First-principles data

amorphous SiO₂ with a surface OH density of 4.1 nm⁻², etch step (*O)3Si(OH) + H2O(g) + H2O(g) → (*O)2Si(OH)2 + *OH + H2O(g) (H2O breaking the Si-O back bond, with a second H2O as the proton's relay), initial d(Si-O) = 1.60, 1.63, 1.64, 1.64 Å at the reacting Si, 1.64 Å bond broken, cell area 1.45 nm²; rev-vdW-DF2//r2SCAN+rVV10 (remark: r2SCAN+rVV10 missed its lab check on barriers; a higher saddle may lie on the way; one patch of a glass that a learned potential made; one site of one small amorphous model; the surface is metastable, as it has a lower form); intrinsic activation barrier (referenced to the adsorbed reactants): 1.40 eV; transition-state energy relative to the separated reactants: 0.06 eV; reverse barrier from the adsorbed products: 0.88 eV